Computed values

[vdW-DF] NiPdCo2Fe4 (P4mm, No. 99): density of states N(E) averaged over approximately EF ± 0.2 eV = 0.923 states/eV per atom, spin polarization ratio near the Fermi energy = -68.65 %, maximum atom-resolved spin moment = 2.875 μB
[PBEsol+SOC] Dy2O3 (P-3m1), on the lattice of Pm2O3: density of states N(E) averaged over approximately EF ± 0.2 eV = 2.700 states/eV per atom, maximum atom-resolved spin moment = 4.736 μB, largest magnitude of the atomic orbital moment μL = 2.713 μB
[r2SCAN+D3(BJ)] Hf2NbSe6 (C2/m): density of states N(E) averaged over approximately EF ± 0.2 eV = 0.355 states/eV per atom
[r2SCAN+rVV10] TiMn2Te6 (C2/m), +3% shear strain between [010] and [001]: density of states N(E) averaged over approximately EF ± 0.2 eV = 0.499 states/eV per atom, spin polarization ratio near the Fermi energy = 43.77 %, maximum atom-resolved spin moment = 3.399 μB
[r²SCAN] Ta2P3 (C2/m), on the lattice of W2P3: density of states N(E) averaged over approximately EF ± 0.2 eV = 0.448 states/eV per atom
[r²SCAN] InVTiC (P63mc, No. 186): density of states N(E) averaged over approximately EF ± 0.2 eV = 0.595 states/eV per atom, GH = 94.80 GPa, isotropic Young's modulus in the Voigt–Reuss–Hill (VRH) scheme = 231.4 GPa, elastic tensor component C11 = 249.8 GPa, elastic tensor component C12 = 47.99 GPa, elastic tensor component C13 = 97.52 GPa
[HSEsol+SOC] InRu4Mg5 (P4/mmm, No. 123): density of states N(E) averaged over approximately EF ± 0.2 eV = 0.520 states/eV per atom
[HSEsol+SOC] IrRu2O6 (P-3m1, No. 164), +1.6% (0001) biaxial strain, out-of-plane dimension fixed: density of states N(E) averaged over approximately EF ± 0.2 eV = 0.236 states/eV per atom